First-principles data

At the GGA-PBE level, Zr₃Cr₂Ga₆ [Pmmn, orthorhombic] shows a magnetic moment of 0.0 μB per atom. At the WC level, CoPtPdNi [Cmmm, orthorhombic] (+1.5% [001] uniaxial strain, lateral dimensions fixed) shows a magnetic moment of 0.8 μB per atom. According to optB88-vdW, Mn₂Ni₂N [Cmmm, orthorhombic] (at 3 GPa) has a magnetic moment of 1.2 μB per atom. According to GGA-PBEsol, Fe₂Pd [I4/mmm, tetragonal] has a magnetic moment of 1.9 μB per atom. According to LAK, Pb₂RuTaO₆ [Pmm2, orthorhombic] has a magnetic moment of 0.1 μB per atom. According to PBE+U, ScMnBO4 [Pmc21] has a magnetic moment of 0.0 μB per atom. At the r²SCAN level, Ni₉Al₂Ge [P3̄m1, trigonal] shows a magnetic moment of 0.2 μB per atom. According to GGA-PBE, Fe3PbSn [R-3m] (+3.6% shear strain between [0001] and [1-100]) has a magnetic moment of 1.3 μB per atom. According to PBE+U, Li₂FeSe₃ [C2/m, monoclinic] has a magnetic moment of 0.7 μB per atom. At the r²SCAN level, BaSrNiWO6 [F-43m] (-1.6% uniaxial strain along [001]) shows a magnetic moment of 0.2 μB per atom. At the r²SCAN level, HfWTi₂O₈ [Cmmm, orthorhombic] (-3% uniaxial strain parallel to [100]) shows a magnetic moment of 0.2 μB per atom. According to GGA-PBEsol, MnPtNi₆ [P4/mmm, tetragonal] (+2% uniaxial strain parallel to [110]) (remark: doubtful) has a magnetic moment of 0.8 μB per atom.